First-principles data

| formula | symmetry | system | functional | result |
|---|---|---|---|---|
| α-trisilicon tetranitride | - | B(Si) center, 6c site (0.09, 0.83, 0.29), most favorable growth conditions for this defect | r2SCAN with HSE06 band edges | formation energy with Fermi level in mid gap 1.20 eV |
| YCrS3 | Pnma | (121) surface, ending in S (out of 3 S) over 2 S (out of 3 S) and S, from the bulk band edges | r2SCAN | ionization energy 6.21 eV |